Calculated properties

| Formula | Symmetry | System | Functional | Remark | Result |
|---|---|---|---|---|---|
| δ′-niobium nitride | P63/mmc, hexagonal | hole carriers | r2SCAN + spin-orbit coupling | The undoped crystal's own electrons and holes change the coefficient by 10 μV/K or more up to 10²¹ per cm³ at 300 K, up to 10²¹ at 600 K and up to 10²¹ at 900 K, and the second set's often at heavier doping and lower temperature too. Those values hang on the overlap, and on giving electrons and holes the same relaxation time. r2SCAN can close a real gap. HSE06 gives these bands no gap | highest power factor normalised by the relaxation time at 300 K 0.98 ×10¹⁰ W/(m K² s); highest power factor normalised by the relaxation time at 600 K 3.9 ×10¹⁰ W/(m K² s); highest power factor normalised by the relaxation time at 900 K 8.1 ×10¹⁰ W/(m K² s) |
| CuNb3O8 | P21/c | at 300 K | r2SCAN meta-GGA | - | phonon frequency below which 50% of the heat is carried for a grain size of 100 nm 59 cm⁻¹; phonon frequency below which 90% of the heat is carried for a grain size of 100 nm 247 cm⁻¹ |